Calculated properties

## Y2Cu4ZnGe3 (space group P-4m2, tetragonal)
r2SCAN meta-GGA results
density of electronic states at εF: 0.30 per eV per atom

## CaBi5 (space group Cmmm)
r²SCAN+rVV10 results
density of electronic states at εF: 0.44 per eV per atom